Crystal & Functional & Remark & Result \\
\hline
H at an interstitial site in amorphous Ga-Sn oxide (Ga:Sn = 1:1 at. ratio) & HSE06 (relaxed in HSE06) & a learned potential made the glass; not checked against measurements; the RPA puts such levels lower in energy & standard deviation over sites of the transition level (+1/-1, counting only the hydride at -1) 0.23 eV \\
an O vacancy holding one H in amorphous In-Si oxide (In:Si = 14:1) & HSE06 hybrid DFT & a learned potential made the glass; not checked against measurements; the RPA puts such levels lower in energy; some of its traps are shallow in r2SCAN, and may ionise in a larger cell; leaves out sites that trap nothing; at some sites another trap is over 1 eV lower & standard deviation over sites of the transition level (+1/-1) 0.39 eV; standard deviation over sites of the transition level (+1/-1, after any downhill hop at each charge) 0.45 eV \\
interstitial O in amorphous In-Ga-Zn oxide (In:Ga:Zn = 1:3:6) & r2SCAN meta-GGA & a learned potential made the glass; not checked against measurements, and a related check on crystals missed & standard deviation over sites of the transition level (0/-2) 0.15 eV \\
O_i in a-In-Ga-Zn-O (In:Ga:Zn = 2:3:1) & HISS & a learned potential made the glass; not checked against measurements, and a related check on crystals missed & standard deviation over sites of the transition level (0/-2) 0.24 eV; standard deviation over sites of the transition level above valence band (0/-2) 0.23 eV \\